Computed values

Within r²SCAN+rVV10, SiI4 on an initially clean (110) surface of NiAl (coverage 1.08 × 10¹⁴ cm⁻², molecular state) (remark: this method missed its lab check; at best metastable, as a reacted form is lower in r2SCAN+rVV10) is found to have an adsorption energy (negative if bound) of -0.73 eV.
aniline adsorbed on hydroxylated bixbyite In2O3(111), with 3.4 bridging OH per nm² (coverage 0.56 × 10¹⁴ cm⁻², molecular state) was studied in rev-vdW-DF2//r²SCAN+rVV10 (remark: not checked against measurements; a bond of the surface opens), where its adsorption energy (negative if bound) equals -1.30 eV.